Calculated properties

formula & space group & system & functional & remark & result \\
\hline
Zn$_{2}$MnBa$_{2}$As$_{2}$O$_{2}$ & I4/mmm & - & optB88-vdW & doubtful: it includes the strain energy of another functional's geometry & ΔE$_{f}$ -1.4 eV per atom \\
ScIn2AlN4 & I-4 & - & PET-OMAD-S (machine-learned potential) & - & B$_{0}$ 148 GPa \\
Ni$_{2}$LuMgP$_{2}$ & P$\bar{3}$m1 & - & SevenNet-l3i5 (machine-learned potential) & - & ΔE$_{f}$ -0.9 eV per atom \\
PtRhVTi & Pmmm & - & MACE-MPA-0 (machine-learned potential) & - & ω$_{max}$(Γ) of the simulation cell 231.2 1/cm; mixing energy relative to V$_{2}$RhPt and Ti$_{2}$RhPt in the P4/mmm structure 9.992 meV per atom \\
SnCs$_{2}$Cl$_{2}$I$_{2}$ & I4/mmm & -0.8% biaxial strain parallel to (100) & PET-OMAD-S+D3(BJ) (machine-learned potential) & - & strain energy 0.689 meV per atom; average of the two in-plane principal stresses (tension taken as positive) -0.366 GPa \\
MoHf$_{3}$N$_{4}$ & I4/mmm & - & optB88-vdW & doubtful: it includes the strain energy of another functional's geometry & ΔE$_{f}$ -1.7 eV per atom \\
PtSrGe$_{3}$ & I4mm & external pressure of 5 GPa & LDA & - & density of electronic states g(E) within roughly 0.2 eV on either side of the Fermi level 0.304 states/eV per atom \\
Y4AuZn & P4/mmm & - & r2SCAN & without LO-TO splitting & highest Γ-point phonon frequency 143 1/cm \\
AgIn$_{2}$Y$_{3}$ & P$\bar{3}$m1 & - & PBEsol & - & density of electronic states g(E) within roughly 0.4 eV on either side of the Fermi level 0.809 states/eV per atom; shear modulus (VRH average) 24.04 GPa; Hill-averaged Young's modulus 64.52 GPa; ω$_{max}$(Γ) of the simulation cell 167.7 1/cm; mixing energy relative to YAg and YIn in the Pm$\bar{3}$m structure 7.147 meV per atom; Poisson's ratio (Voigt–Reuss–Hill average) 0.342 \\
PtBaS & P6$_{3}$/mmc & - & LDA & - & density of electronic states g(E) within roughly 0.2 eV on either side of the Fermi level 0.156 states/eV per atom \\
Tl$_{2}$HSBr & P2$_{1}$/m & uniaxially strained by +2% along [100] & r2SCAN & - & minimum optical phonon frequency ω$_{min}$ at the Γ point (imaginary modes negative) 22.84 1/cm; mean electronic dielectric constant ε$_{∞}$ 5.566; direction-averaged n(0) 2.359 \\
SnCo$_{2}$Y & Fm$\bar{3}$m & - & MACE-MPA-0 (machine-learned potential) & - & atomic volume 17 Å3/atom \\
ZnPt$_{3}$CaSr & R3m & external pressure of 10 GPa & PBEsol & without LO-TO splitting & highest Γ-point phonon frequency 273 1/cm \\
ZnInMg$_{2}$Sr & I4mm & - & HSE06 & doubtful: it includes the strain energy of another functional's geometry & ΔE$_{f}$ -0.2 eV per atom \\
Ti$_{4}$HfSe$_{10}$ & P$\bar{3}$m1 & with the lattice vectors of HfZr$_{4}$Se$_{10}$ & rVV10 & - & calculated band gap E$_{g}$ 0.0 eV \\
Ba2CrSbO6 & Fm-3m & - & HISS & - & conduction-band effective mass 0.52 mₑ \\